DFT-PBEsol predicts that a (0 1 0)-oriented surface of RbKPt$_2$O$_4$ (Amm2) (9.5 Å slab) (remark: doubtful) has an electron work function of 3.61 eV.

DFT-PBEsol predicts that a neutral missing Sc atom (site 2 of 2) in YSc$_4$InN$_6$ (P$\bar{3}$m1) (36-atom supercell, referenced to the pure elements) has a ΔE$_f$ of 9.84 eV.

WC predicts that Zr6VSb2 (P-62m) has an average DOS within approximately ±0.4 eV of the Fermi level of 0.859 states/eV per atom.

DFT-PBEsol gives HfNb$_2$Pd$_{15}$Si$_3$ (Cmmm) an average DOS within approximately ±0.4 eV of the Fermi level of 0.618 states/eV per atom, an isotropic shear modulus μ (Hill approximation) of 66.86 GPa, a Hill-averaged Young's modulus of 180.7 GPa, a highest phonon frequency at q = 0 for the cell used in the calculation of 358.0 1/cm, an excess enthalpy over a mechanical mixture of P4/mmm NbPd$_5$Si and P4/mmm HfPd$_5$Si of 1.379 meV atom⁻¹ and a Voigt-Reuss-Hill Poisson ratio ν$_{VRH}$ of 0.351.

DFT-PBEsol predicts that a (1 0 0)-oriented surface of perovskite CaHfS$_3$ (7.0 Å slab) has an ionization potential of 5.92 eV.

PBEsol+U predicts that TmIn3 (Pm-3m) has a magnetic moment of 0.28 μ_B/atom.

r2SCAN+D3(BJ) gives a neutral missing Ba atom (site 2 of 2) in Ba$_2$In$_2$O$_5$ (C2/c) (36-atom supercell, referenced to the pure elements) a ΔE$_f$ of 9.20 eV.

DFT (LDA) predicts that the (100) surface of Be2HgZn3S6 (C2) (16.7 Å film) (remark: doubtful: it includes the strain energy of another functional's geometry) has a surface energy γ of 0.80 J/m2.

optB88-vdW gives cinnabar-phase CdTe a computed energy gap between occupied and unoccupied states of 0.104 eV.

HSE12+SOC predicts that a slab model of the (100) surface of AgAlO$_2$ (~11 Å thick, outermost Ag replaced by Au) has an ionization potential of 6.92 eV.

DFT-PBEsol predicts that a (0 0 1)-oriented surface of TiSnS$_4$ (P2$_1$/c) (9.1 Å slab) has an electron affinity χ of 5.10 eV.

BEEF-vdW gives the (11-20) surface of V4ZnAlC2 (P-6m2) (7.2 Å film) (remark: doubtful: it includes the strain energy of another functional's geometry) a surface energy γ of 2.79 J/m2.